First-principles data

When an O atom (bonded to 2 In and 1 Ga at 1.86 to 2.22 Å) in amorphous In-Ga-Zn oxide (In:Ga:Zn = 2:1:3) (defect-free, quenched sample 4) is calculated with r2SCAN with semicore states (remark: such values missed their lab check; a learned potential made the glass), the C_Q (e²qQ/h) of ¹⁷O is 3.84 MHz.

We ran LAK on r2SCAN geometries on an O atom (bonded to 2 Ga and 2 Zn at 1.84 to 2.06 Å) in a-Ga-Zn-O (cation ratio Ga:Zn = 1:1) (defect-free, melt-quenched sample 8) (remark: such values missed their lab check; a learned potential made the glass) and found that its C_Q (e²qQ/h) of ¹⁷O is -2.96 MHz.

We ran r2SCAN with semicore states on an O atom (bonded to 3 In and 1 Zn at 2.03 to 2.25 Å) in a-In–Ga–Zn–O with cation ratio In:Ga:Zn = 3:2:1 (defect-free, melt-quenched sample 5) (remark: such values missed their lab check; a learned potential made the glass; the sign means little, as η is near 1) and found that its C_Q (e²qQ/h) of ¹⁷O is -1.75 MHz.

When an O atom (bonded to 3 Ga; 3.55 Å from the defect) at an O vacancy holding one H (charge +1; as H on metal; the missing O was bonded to 1 In and 2 Ga; nearest metals Ga at 1.9 Å, In at 2.2 Å, Ga at 2.3 Å, Ga at 3.1 Å and Ga at 3.7 Å) in a-In-Ga-O (cation ratio In:Ga = 1:2) is calculated with HSE06 on r2SCAN geometries (remark: such values missed their lab check; a learned potential made the glass), the C_Q (e²qQ/h) of ¹⁷O is 4.34 MHz.

When an O atom (bonded to 1 In, 1 Ga and 2 Zn at 1.82 to 2.17 Å) in amorphous In-Ga-Zn oxide (In:Ga:Zn = 1:2:1) (defect-free, quenched sample 6) is calculated with LAK on r2SCAN geometries (remark: such values missed their lab check; a learned potential made the glass), the C_Q (e²qQ/h) of ¹⁷O is 2.32 MHz.

We ran LAK on r2SCAN geometries on an O atom (bonded to 3 In at 2.03 to 2.14 Å) in a-In–Ga–Zn–O with cation ratio In:Ga:Zn = 1:4:1 (defect-free, melt-quenched sample 6) (remark: such values missed their lab check; a learned potential made the glass) and found that its C_Q (e²qQ/h) of ¹⁷O is 4.98 MHz.

We ran HSE06 on r2SCAN geometries on an O atom (bonded to 3 Ga; 3.35 Å from the defect) at an O vacancy (charge +2; the missing O was bonded to 2 Ga and 1 Zn; nearest metals Zn at 2.4 Å, Ga at 2.5 Å, Ga at 2.8 Å, Ga at 2.9 Å and Zn at 3.3 Å) in a-Ga-Zn-O (cation ratio Ga:Zn = 2:1) (remark: such values missed their lab check; a learned potential made the glass) and found that its C_Q (e²qQ/h) of ¹⁷O is 5.52 MHz.

When an O atom (bonded to 3 In; 3.51 Å from the defect) at an O vacancy holding one H (charge -1; as H on metal; the missing O was bonded to 3 In; nearest metals In at 1.9 Å, In at 2.0 Å, In at 3.4 Å, In at 3.5 Å and Zn at 3.5 Å) in a-In-Zn-O (cation ratio In:Zn = 5:1) is calculated with r²SCAN (remark: such values missed their lab check; a learned potential made the glass; it may ionize in a larger cell; metals trap two of the electrons, and in HSE06 such forms are almost never as stable as charge +1), the C_Q (e²qQ/h) of ¹⁷O is 2.96 MHz and the EFG asymmetry parameter η is 0.35.

We ran r²SCAN on an O atom (bonded to 3 Ga; 3.18 Å from the defect) at interstitial H (charge -1; as H on metal; nearest metals Ga at 1.5 Å, In at 2.5 Å, Ga at 2.8 Å, Ga at 2.9 Å and Ga at 3.2 Å) in amorphous In-Ga oxide (In:Ga = 1:5) (remark: such values missed their lab check; a learned potential made the glass; usually not the lowest form at this charge) and found that its C_Q (e²qQ/h) of ¹⁷O is 5.28 MHz and its EFG asymmetry parameter η is 0.39.

When an O atom (bonded to 1 In and 3 Zn at 1.91 to 2.17 Å) in a-In-Zn-O (cation ratio In:Zn = 1:3) (defect-free, melt-quenched sample 7) is calculated with LAK on r2SCAN geometries (remark: such values missed their lab check; a learned potential made the glass), the C_Q (e²qQ/h) of ¹⁷O is 1.79 MHz.

When an O atom (bonded to 4 Zn; 3.14 Å from the defect) at an O vacancy (charge +2; the missing O was bonded to 1 Ga and 3 Zn; nearest metals Ga at 2.1 Å, Zn at 2.4 Å, Zn at 2.4 Å, Zn at 2.6 Å and Zn at 3.3 Å) in a-Ga-Zn-O (cation ratio Ga:Zn = 1:2) is calculated with r²SCAN (remark: such values missed their lab check; a learned potential made the glass; includes a lasting rearrangement of the glass; the sign means little, as η is near 1), the C_Q (e²qQ/h) of ¹⁷O is 1.68 MHz and the EFG asymmetry parameter η is 0.96.

We ran LAK on r2SCAN geometries on an O atom (bonded to 1 In and 3 Zn; to 1 In and 2 Zn without the defect; 3.79 Å from the defect) at an O vacancy (charge +2; the missing O was bonded to 2 In and 2 Zn; nearest metals Zn at 2.3 Å, Zn at 2.4 Å, In at 2.4 Å, In at 2.7 Å and Zn at 2.9 Å) in a-In-Zn-O (cation ratio In:Zn = 1:5) (remark: such values missed their lab check; a learned potential made the glass) and found that its C_Q (e²qQ/h) of ¹⁷O is 4.26 MHz.

We ran HSE06 on r2SCAN geometries on an O atom (bonded to 3 In and 1 Ga; 2.57 Å from the defect) at an O vacancy holding one H (charge -1; as H on metal; the missing O was bonded to 2 In and 1 Ga; nearest metals In at 1.6 Å, Ga at 1.8 Å, In at 2.2 Å, In at 3.5 Å and In at 3.5 Å) in a-In-Ga-O (cation ratio In:Ga = 2:1) (remark: such values missed their lab check; a learned potential made the glass; it may ionize in a larger cell; metals trap two of the electrons, and in HSE06 such forms are almost never as stable as charge +1) and found that its C_Q (e²qQ/h) of ¹⁷O is -2.93 MHz.

We ran LAK on r2SCAN geometries on an O atom (bonded to 1 In, 1 Ga and 2 Zn; 2.40 Å from the defect) at interstitial H (charge -1; as a hydroxyl; nearest metals Zn at 2.4 Å, In at 2.6 Å, Ga at 2.6 Å, Ga at 2.6 Å and Zn at 2.7 Å) in a-In–Ga–Zn–O with cation ratio In:Ga:Zn = 1:3:6 (remark: such values missed their lab check; a learned potential made the glass; metals trap two of the electrons, and in HSE06 such forms are almost never as stable as charge +1) and found that its C_Q (e²qQ/h) of ¹⁷O is 2.30 MHz.

When an O atom (bonded to 4 In; 2.74 Å from the defect) at interstitial H (charge -1; as H on metal; nearest metals In at 1.9 Å, Zn at 2.0 Å, In at 2.2 Å, In at 3.0 Å and In at 3.4 Å) in a-In-Zn-O (cation ratio In:Zn = 1:1) is calculated with LAK on r2SCAN geometries (remark: such values missed their lab check; a learned potential made the glass; usually not the lowest form at this charge; includes a lasting rearrangement of the glass), the C_Q (e²qQ/h) of ¹⁷O is 2.06 MHz.

When an O atom (bonded to 3 In and 1 Ga; to 2 In and 1 Ga without the defect; 2.91 Å from the defect) at an O vacancy (charge +2; the missing O was bonded to 4 In; nearest metals In at 2.0 Å, In at 2.2 Å, In at 2.3 Å, In at 2.3 Å and Ga at 3.4 Å) in a-In–Ga–Zn–O with cation ratio In:Ga:Zn = 10:1:1 is calculated with LAK on r2SCAN geometries (remark: such values missed their lab check; a learned potential made the glass), the C_Q (e²qQ/h) of ¹⁷O is -3.53 MHz.